Computed values

When Mg<sub>2</sub>O<sub>5</sub>S [No. 12] is calculated with DFT-r2SCAN, the S 3p electron count per atom (filled states) is 1.2, the normalized first moment of the occupied S 3p projected density of states about the VBM is -6.98 eV, the O 2p electron count per atom (filled states) is 5.1 and the normalized first moment of the occupied O 2p projected density of states about the VBM is -2.99 eV.
We ran DFT-r2SCAN on PuP<sub>2</sub>ClO<sub>8</sub> [No. 12] and found that its magnetic moment on the plutonium atom is 3.40 μB and its magnetic moment on the chlorine atom is -0.15 μB.
We ran r²SCAN+rVV10 on RbTl2UBr8 [P2/m] and found that its average volume of rubidium atoms by Bader partitioning is 30.3 Å^3, its average volume of thallium atoms by Bader partitioning is 33.5 Å^3, its average volume of uranium atoms by Bader partitioning is 18.7 Å^3 and its average volume of bromine atoms by Bader partitioning is 39.7 Å^3.
When In<sub>2</sub>Au<sub>5</sub>Ca [No. 71] is calculated with DFT-r2SCAN, the calculated energy band gap is 0.0 eV.
When CuBiCsTe<sub>3</sub> [No. 11] is calculated with r²SCAN+rVV10, the nearest-neighbour Cu–Te distance is 2.55 Å, the nearest-neighbour Bi–Te distance is 3.06 Å and the nearest-neighbour Cs–Te distance is 3.82 Å.
We ran r²SCAN+rVV10 on ZrPdSrTe<sub>3</sub> [No. 11] and found that its average volume of strontium atoms by Bader partitioning is 19.8 Å^3, its average volume of palladium atoms by Bader partitioning is 21.0 Å^3, its average volume of zirconium atoms by Bader partitioning is 14.9 Å^3 and its average volume of tellurium atoms by Bader partitioning is 36.9 Å^3.
When Ba6N3Br2Cl [P-3m1] is calculated with DFT-HSE06, the calculated smallest valence-to-conduction band separation at the same k-point is 1.91 eV and the calculated fundamental gap including spin–orbit effects is 1.90 eV.
We ran r²SCAN+rVV10 shifted to the HSE06 gap on Bi2Ge3Te6 [R-3m] and found that its ordinary index n<sub>o</sub> at 589 nm (E ⊥ c) is 5.47 and its refractive index n in the crystallographic c direction at λ = 589 nm is 5.83.
When Ag7PS6 [P213] is calculated with r²SCAN shifted to the HSE06 gap, the static refractive index n(0) is 2.63, the ε<sub>∞</sub> is 6.91, the refractive index at 589 nm is 2.93, the direct optical absorption onset E<sub>onset</sub> at 1 μm⁻¹ is 2.00 eV, the calculated E<sub>onset</sub> − E<sub>g</sub> is 0.03 eV and the direct optical absorption onset E<sub>onset</sub> at 10 μm⁻¹ is 3.01 eV.
We ran DFT-r2SCAN on Sn<sub>3</sub>Ta<sub>13</sub> [No. 38] and found that its orbital-resolved DOS at E<sub>F</sub> for Ta 5d (eV⁻¹ per Ta atom) is 0.73, its orbital-resolved DOS at E<sub>F</sub> for Sn 5s (eV⁻¹ per Sn atom) is 0.043 and its orbital-resolved DOS at E<sub>F</sub> for Sn 5p (eV⁻¹ per Sn atom) is 0.16.
We ran r²SCAN with spin–orbit coupling on InFe<sub>2</sub>Ti<sub>3</sub> [No. 123] and found that its μ₀M_spin is 0.12 T.
When WSnSrO<sub>6</sub> [No. 163] is calculated with DFT-r2SCAN, the splitting of the top two valence bands is 0.00 eV.
We ran r²SCAN+rVV10 on C15H10BrNO2 [Cc] and found that its N-site V<sub>zz</sub> is -8.21 ×10²¹ V/m², its η of the EFG at N is 0.08, its modulus of the nitrogen nuclear quadrupole coupling e²Qq/h is 4.06 MHz, its highest NQR transition frequency for N is 3.12 MHz, its Br-site V<sub>zz</sub> is 85.6 ×10²¹ V/m² and its η of the EFG at Br is 0.08.
We ran DFT-r2SCAN on InZnAg<sub>6</sub>Sr<sub>2</sub> [No. 12] and found that its Ag 4d electron count per atom (filled states) is 9.9, its normalized first moment of the occupied Ag 4d projected density of states about E<sub>F</sub> is -4.99 eV, its Zn 3d electron count per atom (filled states) is 10, its normalized first moment of the occupied Zn 3d projected density of states about E<sub>F</sub> is -7.52 eV, its In 5s electron count per atom (filled states) is 1.5 and its normalized first moment of the occupied In 5s projected density of states about E<sub>F</sub> is -5.60 eV.
When TiYAs [No. 129] is calculated with DFT-r2SCAN, the intraband plasma frequency is 3.32 eV, the root mean square (RMS) electron velocity on the Fermi surface is 4.01 ×10⁵ m/s, the electrical resistivity times electron MFP is 18.6 ×10⁻¹⁶ Ω m², the lowest plasma frequency ω<sub>p</sub> is 2.08 eV, the highest plasma frequency ω<sub>p</sub> in any direction is 3.80 eV and the ρλ product along the best axis is 14.3 ×10⁻¹⁶ Ω m².
When C<sub>12</sub>H<sub>14</sub>Br<sub>2</sub>I<sub>4</sub>N<sub>2</sub>Pb [No. 14] is calculated with r²SCAN+rVV10, the hydrostatic pressure coefficient of the energy gap is -42.7 meV/GPa, the calculated volume deformation potential of the band gap a<sub>V</sub> is 0.49 eV, the calculated logarithmic volume derivative of the minimum direct bandgap is 0.48 eV and the hydrostatic bulk modulus is 11.5 GPa.